Q: What does r2SCAN, for its lowest face give for Pd9Zr2Tm (P4/mmm, No. 123)?
A: The γs is 1.79 J/m2 and the work function Φ is 4.22 eV.

Q: What does r2SCAN+rVV10, for its lowest face give for FeLa2C (Immm, No. 71)?
A: The γs is 0.52 J/m2 and the work function Φ is 2.98 eV.

Q: What does r2SCAN+U+rVV10, for its lowest face give for monoclinic zinc tungstate?
A: The γs is 0.69 J/m2 and the ionisation potential (IP) of the facet is 7.43 eV.

Q: What does r2SCAN, for its lowest face give for Hf5Si3N (P63/mcm, No. 193)?
A: The γs is 2.02 J/m2 and the work function Φ is 3.77 eV.

Task: estimate the r2SCAN+rVV10, for its lowest face result for Bi4In4K3 (Immm, No. 71).
Answer: γs 0.35 J/m2 and work function Φ 2.71 eV

Q: What does r2SCAN, for its lowest face give for zircon-type hafnium orthosilicate?
A: The γs is 1.17 J/m2 and the ionisation potential (IP) of the facet is 7.78 eV.

Q: What does PBEsol, for its lowest face give for Fe2VB4 (Immm, No. 71)?
A: The γs is 2.72 J/m2 and the work function Φ is 5.02 eV.

Q: What does r2SCAN+rVV10, for its lowest face give for SnZrTe (P4/nmm, No. 129)?
A: The γs is 0.56 J/m2 and the work function Φ is 4.74 eV.

Task: estimate the r2SCAN, for its lowest face result for Au4MgSc3 (R-3m, No. 166).
Answer: γs 1.17 J/m2 and work function Φ 3.75 eV

Task: estimate the r2SCAN, for its lowest face result for Ga2Ti6P (P-62m, No. 189).
Answer: γs 2.09 J/m2 and work function Φ 4.06 eV

Task: estimate the r2SCAN+rVV10, for its lowest face result for Y4C2I5 (C2/m, No. 12).
Answer: γs 0.24 J/m2 and work function Φ 2.77 eV

Task: estimate the r2SCAN+rVV10, for its lowest face result for Mg4BaSi3 (P4/mmm, No. 123).
Answer: γs 0.87 J/m2 and work function Φ 3.52 eV